Calculated properties

crystal	space group	method	remark	ΔE_f [eV/atom]
Zn3BeSeTe3	Pmm2	r²SCAN	-	-0.59
Ti2NbC2Si	P63mc	HSE	doubtful: it includes the strain energy of another functional's geometry	-0.89
Zr3Se2SH3Cl3	Cm	HSE06+D3(BJ)	-	-1.51
TiW2Pt2Al3	P4mm	WC	doubtful: it includes the strain energy of another functional's geometry	-0.41
WTiS2Te2	P-6m2	HSE	doubtful: it includes the strain energy of another functional's geometry	-0.70
ordered TaMoS3.5Se0.5	P3m1	r²SCAN+D3(BJ)	-	-1.12
TiV2Cr	P4/mmm	r²SCAN	-	0.09
SnMoW	I4/mmm	AM05	-	0.00